Simulation summary

hydroxylated (-111) face of monoclinic-phase HfO2 with singly coordinated OH at 2.3 nm⁻² and bridging OH at 2.3 nm⁻², band of the rock of CH2 bonded to Al and C (mixed with the Al-C stretch of CH2 bonded to Al and C; the lower in wavenumber of 2 such; one mode per cell) at the reacting site after the step O-H* + AlEt3 → O-AlEt2* + C2H6, 1.3 nm² supercell | r²SCAN+rVV10 (remark: such values missed their lab check in r2SCAN+rVV10; the product may have lower forms) | ν̃_harm: 555 cm^-1
SiO2(0001) α-quartz slab, initially clean with siloxane termination, following replacement of oxygen by chlorine (4.9 O nm⁻², 2 Cl for each), reaction O(surface) + 2 HCl(g) → 2 Cl(surface) + H2O(g), surface unit cell of 1.44 nm² | RPA@PBEsol//r²SCAN+rVV10 (remark: not checked against measurements; a rebuilt layer, which a real surface needn't reach) | mean ΔE_rxn from zero up to this coverage: -0.14 eV
decomposition of surface-bound CF3C(O)O to surface-bound CF3CO and oxygen adatom on Rh(100) | optB88-vdW//rev-vdW-DF2 (remark: the same calculation in rev-vdW-DF2 missed its lab check) | forward barrier Ea,fwd, referenced to the adsorbed reactant: 0.75 eV
atomic H adsorbed on Ru(0001) precovered with 1.9 hfac per nm², 1.59 nm² cell, hfac: hexafluoroacetylacetonate | r²SCAN+rVV10//rev-vdW-DF2 (remark: the same calculation in rev-vdW-DF2 missed its lab check on clean surfaces; the clean surface's cell may differ in width) | E_ads − E_ads(clean surface), positive if weaker: -0.06 eV